{"formula": "H-decorated V_O near the interface of HfO₂/SiO₂/Si(001)", "case": "in amorphous SiO₂, 0.1 Å from interface 1, where the upper (001) face of Si meets SiO₂", "xc": "HSE06", "remark": "one site in one model; not checked against measurements", "BE w.r.t. interstitial H at 6.5 Å into Si (BE > 0 if bound, E_F = E_VBM of Si) [eV]": 0.73, "energy required to move the bound H to an interstitial site 6.5 Å into the Si when the Fermi level lies at mid-gap of Si [eV]": 0.73, "binding energy E_b vs. H_i located 6.5 Å into the Si (E_F at the Si CBM, positive = bound) [eV]": 0.64}
{"formula": "*AlHI₂ → *AlHI + *I on Ni₂Al₃(101̄1) (Al-terminated)", "xc": "rev-vdW-DF2", "remark": "this method puts whole depositions too far uphill", "ΔE of reaction with adsorbates at infinite separation [eV]": -0.14}
{"formula": "wurtzite aluminum nitride", "case": "antisite aluminum on the nitrogen sublattice, spin state with total moment 0 μB for defect charge +4 and 1 μB for defect charge +3", "xc": "r²SCAN", "remark": "the same atoms are lower as another defect; one charge is never the lowest (negative U); an unsure charge correction", "generalised configuration coordinate offset ΔQ between the +4 and +3 charge states [amu^½ Å]": 5.07, "maximum ionic displacement between the +4 and +3 charge states [Å]": 0.74}
{"formula": "interstitial H near the interfaces of Hf₀.₅Zr₀.₅O₂ over SiO₂ on Si(001)", "case": "d = 0.7 Å into a-SiO₂ from interface #1, Si(001) (upper face)/SiO₂, CN = 2 (to Si) for q = +1, CN = 1 (to Si) for q = -1", "xc": "HSE06", "remark": "one site in one model; shallow levels aren't counted; its depth differs with its charge", "q(E_F = E_VBM), Si [e]": 1, "charge state of lowest formation energy at the Si conduction band minimum [e]": -1}